First-principles data

Within LAK on r²SCAN geometries, β-Ga2O3 (space group C2/m) doped with 1.6×10²¹ cm⁻³ Ti (4.17% substitution on the Ga sublattice) (periodic array of neutral dopants, site beside 6 O, at the undoped r2SCAN lattice, site symmetry m, no spin-orbit coupling) (remark: not checked against measurements; dopant states pin the Fermi level, so the carrier count is an estimate) is found to have a mean energy of the minority-spin Ti d level in the conduction band (above the valence band edge) of 5.65 eV, a bottom of the minority-spin Ti d level in the conduction band (above the valence band edge) of 5.21 eV, a top of the minority-spin Ti d level in the conduction band (above the valence band edge) of 6.30 eV, a filling of the minority-spin Ti d level in the conduction band of 0.0 % and a share on Ti of the minority-spin Ti d level in the conduction band of 73 %.